First-principles data

We ran r2SCAN on Rb2SrSnTe4 (space group I-42m, no. 121) and found that its ΔHf is -1.1 eV per atom.
When HfSc5Rh4In6 (space group Amm2, no. 38) is calculated with vdW-DF-C09 (remark: doubtful: it includes the strain energy of another functional's geometry), the ΔHf is -0.7 eV per atom.
When CaYRh4Sn2 (space group P-6m2, no. 187) is calculated with r2SCAN+SOC (remark: doubtful: it includes the strain energy of another functional's geometry), the ΔHf is -0.7 eV per atom.
When TaMn2Cr3 (space group Amm2, no. 38) is calculated with PBEsol, the ΔHf is 0.0 eV per atom.
When MoGe2 (space group P6222, no. 180) is calculated with r2SCAN, the ΔHf is -0.1 eV per atom.
We ran r2SCAN+D3(BJ)-ATM+SOC on CsHg2InSe4 (space group I222, no. 23) (remark: doubtful: it includes the strain energy of another functional's geometry) and found that its ΔHf is -0.7 eV per atom.
When ScHfRhCo (space group F-43m, no. 216) is calculated with OFR2 (remark: doubtful: it includes the strain energy of another functional's geometry), the ΔHf is -0.7 eV per atom.
When Sr6InAl (space group I4/mmm, no. 139) is calculated with PBEsol, the ΔHf is -0.1 eV per atom.